| Formula | Space group | System | Functional | Remark | Result |
|---|---|---|---|---|---|
| CaSc₂FeSe₆ (calcium scandium iron selenide) | R-3 | - | r²SCAN | - | density of states within about 0.2 eV of the Fermi level 0.548 states/eV per atom; spin polarisation near the Fermi level 35.19 % |
| LiInPb₂O₆ (lithium indium lead oxide) | P-31m | - | PBEsol+D3(BJ) | - | density of states within about 0.2 eV of the Fermi level 0.614 states/eV per atom |
| CrMoAs₂ (chromium molybdenum arsenide) | Pmc2₁ | 8 GPa | HSE06 | - | density of states within about 0.2 eV of the Fermi level 0.377 states/eV per atom |
| Co-Pt-Ni compound Co₅PtNi₂ | I4/mmm | - | HSE06 | doubtful: the run may have ended in a false, metastable or unconverged electronic or spin state | density of states within about 0.2 eV of the Fermi level 0.458 states/eV per atom; spin polarisation near the Fermi level -52.42 %; largest spin moment on one atom 2.245 μB |
| Ni-Pt-Zn compound NiPt₅Zn₄ | P4/mmm | - | HSE06 | - | density of states within about 0.2 eV of the Fermi level 0.208 states/eV per atom; spin polarisation near the Fermi level -8.89 %; largest spin moment on one atom 1.383 μB |
| V₂CrSi₆ (vanadium chromium silicide) | C222 | - | PBEsol | - | density of states within about 0.2 eV of the Fermi level 0.583 states/eV per atom |
| CoPtNi₂Si₄ (cobalt platinum nickel silicide) | Pm | +1% uniaxial strain parallel to [100] | PBEsol | - | density of states within about 0.2 eV of the Fermi level 0.274 states/eV per atom; uniaxial stress, positive in tension 1.468 GPa |
| ZnMn2CrO6 | R3 | -0.75% biaxial strain in the (0001) plane | r²SCAN | doubtful: the cell's symmetry or starting geometry may have kept it from a lower structure | density of states within about 0.2 eV of the Fermi level 0.209 states/eV per atom; spin polarisation near the Fermi level 100 % |